First-principles data

According to DFT (r2SCAN), La₂MnNi₉ (space group P4/mmm, No. 123) has a density of states at the Fermi energy of 0.62 per eV per atom.
At the r2SCAN+rVV10 level, Cs₃RbTh₂Te₆ (space group C2/m, No. 12) shows an unsigned quadrupole coupling constant (QCC) of Th of 915 MHz and a frequency of the uppermost Th NQR line of 250 MHz.